First-principles data

[harmonic transition-state theory on r2SCAN+rVV10//rev-vdW-DF2] the reaction CH3C(CH2)CHC(CH3)CH2O* → dmpd* + O* on Ru(10-11), dmpd: 2,4-dimethylpentadienyl (remark: the same calculation in rev-vdW-DF2 missed its lab check on barriers): log₁₀ of the forward rate constant kf (s⁻¹) at 200 °C = 5.6, log₁₀ of the forward rate constant kf (s⁻¹) at 300 °C = 7.0, log₁₀ of the forward rate constant kf (s⁻¹) at 400 °C = 8.0, common logarithm of the rate constant of the back reaction in s⁻¹ per site, at 300 °C and unit coverages = -4.8
[rev-vdW-DF2] SiHCl3/C49-TiSi2(021) (Si-terminated, a < c < b) (remark: this method missed its lab check on binding energies): harmonic free energy of adsorption at 10 Pa and 200 °C = 0.85 eV, harmonic free energy of adsorption at 10 Pa and 300 °C = 1.08 eV, harmonic free energy of adsorption at 10 Pa and 400 °C = 1.31 eV